α-cristobalite SiO2(101) with 4.9 single silanols per nm², band of the twist of SiH2 bonded to N and O (one mode per cell) at the reacting site after the step O-SiMe3* + SiH2(NEt2)2 → O-SiH2(NEt2)* + SiMe3(NEt2) (earlier: SiMe3(NMe2) binds at O-H and loses NMe2 as HNMe2), 1.6 nm² cell by rev-vdW-DF2 (remark: not checked against measurements; the product may have lower forms) => integrated IR absorption intensity per cell, polarised along the surface normal 2.2 km/mol